Calculated properties

| crystal | system | method | remark | bulk-referenced electron affinity (average of the two surfaces) [eV] |
|---|---|---|---|---|
| Pbcn HfO2 (101) slab in vacuum (12 cation layers) | indices based on a 4.9 × 5.7 × 5.2 Å unit cell, bare surfaces | r2SCAN+rVV10 | not checked against measurements; the k-mesh can miss a band edge | 1.89 |
| freestanding (010)-oriented monoclinic ZrO2 (P21/c) thin film with a thickness of 6 cation layers | 1×2 in-plane supercell, unpassivated | r2SCAN+rVV10 | not checked against measurements; the k-mesh can miss a band edge | 3.94 |
| freestanding Hf0.5Zr0.5O2 membrane with (010) faces and 2 cation layers, derived from the polar oIII polymorph (Pca2_1) | P along c, Hf and Zr ordered on alternate planes, F substituted for 2 O per 27 Å² on each face, 2 F per O removed | HSE06 on r2SCAN+rVV10 geometries | not checked against measurements; it may have no barrier to the lower form; only metastable; the k-mesh can miss a band edge | 5.15 |